Calculated properties

Crystal, Symmetry, System, Method, Lowest optical phonon at the zone centre (negative if imaginary) [cm⁻¹]
AlBiO6ScY, "R3, rhombohedral", -, SevenNet-l3i5 (machine-learned potential), 106.2
trigonal Te, P3121, -1.5% uniaxial strain along [1-100], PBE+D3(BJ), 79.19